Calculated properties

r²SCAN molecular dynamics run on initially clean buckled-dimer Si(100)-p(2×2) with 10.2 Cl atoms added per nm², one impact of a neutral 15 eV Ar atom, θ = 0°, impact point 0.1 Å from the topmost atom, Cl, trajectory 0.10 Å from Cl sitting 1.0 Å above the top and 1.68 Å from top-level Si, T = 0 K, at the instant of maximum force on the projectile (remark: one trajectory, not a mean) finished: total force on the impinging particle = 20.5 eV/Å, internuclear distance between the projectile and the closest Cl atom = 1.84 Å, projectile depth d below the host's uppermost atom (d < 0 above it) = -2.67 Å, E_k(projectile) = 4.92 eV